DFT results

According to HSE06, Na<sub>2</sub>LiS<sub>3</sub> in Cm, monoclinic has a computed energy band gap of 2.85 eV.
At the r2SCAN level, Mg<sub>2</sub>AuGa<sub>3</sub> in Pmm2, orthorhombic shows an E<sub>f</sub> of -0.25 eV per atom.
At the WC level, Ba2MgCdZn2Se6 in C2/m (remark: doubtful) shows a m<sub>e</sub>* of 0.40 m_0.
According to PBE0, Al<sub>4</sub>BAs<sub>3</sub>Sb<sub>2</sub> in R3m, rhombohedral (at 2 GPa) has a computed energy band gap of 0.52 eV.